Simulation summary

Task: estimate the TM result for the potassium ruthenium bismuth oxide KRuBi2O6 in R3, no. 146 (remark: doubtful).
Answer: onset of strong absorption (10 per μm) 1.176 eV, reflectance at 589 nm 23.62 %, refractive index at 589 nm 2.512, extinction coefficient at 589 nm 0.907, refractive index at 193 nm 1.520 and extinction coefficient at 193 nm 1.755